1. SrS3 in Aea2, F on S's site, site 8b at 0.14 0.17 0.64: r2SCAN+rVV10 with HSE06 band edges (remark: further charges may be stable) unpaired electron count at charge 0 1, unpaired electron count at charge -1 0.00
2. AgMg2InTe4 in I-42m, No. 121, aluminum dopant on a magnesium site: r2SCAN+rVV10 with HSE06 band edges (remark: further charges may be stable) unpaired electron count at charge +1 0.00, unpaired electron count at charge 0 1
3. BaTi2F10 in C2/c, No. 15, missing fluorine atom, Wyckoff site 8f, x = 0.08, y = 0.36, z = 0.55: r2SCAN with HSE06 band edges (remark: further charges may be stable; Its formation energy is below zero at every Fermi level, so either the crystal takes up this defect in bulk, or a competing phase that would limit it isn't listed) unpaired electron count at charge +1 0.00, unpaired electron count at charge 0 1
4. LiNbO3-type ZnGeO3 in R3c, interstitial O: r2SCAN with HSE06 band edges unpaired electron count at charge +2 0.00, unpaired electron count at charge +1 1, unpaired electron count at charge 0 0.00, unpaired electron count at charge -2 0.00
5. CuAu-ordered CuAlS2, sulfur-on-aluminum antisite defect: r2SCAN with HSE06 band edges unpaired electron count at charge 0 1, unpaired electron count at charge -1 0.00, unpaired electron count at charge -2 1, unpaired electron count at charge -3 0.00
6. Sr9Cu2Zn4O14 in C2/m, No. 12, zinc-on-copper antisite defect: r2SCAN with HSE06 band edges unpaired electron count at charge +1 0.00, unpaired electron count at charge 0 1, unpaired electron count at charge -1 0.00
7. Bi14O16(SeO4)5 in C2, Bi vacancy, site 4c at 0.24 0 0.82: r2SCAN with HSE06 band edges unpaired electron count at charge +1 2, unpaired electron count at charge -3 0.00
8. α-Li5AlO4, lithium-on-aluminum antisite defect: r2SCAN with HSE06 band edges (remark: further charges may be stable) unpaired electron count at charge 0 2, unpaired electron count at charge -1 1, unpaired electron count at charge -2 0.00
9. InAl3P4 in P-43m, No. 215, tin dopant on an indium site: r2SCAN with HSE06 band edges (remark: further charges may be stable) unpaired electron count at charge +1 0.00, unpaired electron count at charge 0 1
10. anorthite (CaAl2Si2O8) in P-1, No. 2, nitrogen dopant on an oxygen site, site multiplicity 2, Wyckoff letter i, coordinates 0.01, 0.07, 0.33: r2SCAN with HSE06 band edges unpaired electron count at charge +3 0.00, unpaired electron count at charge +1 0.00, unpaired electron count at charge 0 1, unpaired electron count at charge -1 0.00
11. Lu3Al5O12 in Ia-3d, Si on Al's site, site 24d at 0.38 0 0.25: r2SCAN with HSE06 band edges (remark: further charges may be stable) unpaired electron count at charge +1 0.00, unpaired electron count at charge 0 1
12. CaC2-type BaO2, carbon dopant on an oxygen site: r2SCAN with HSE06 band edges unpaired electron count at charge +1 1, unpaired electron count at charge 0 0.00, unpaired electron count at charge -1 1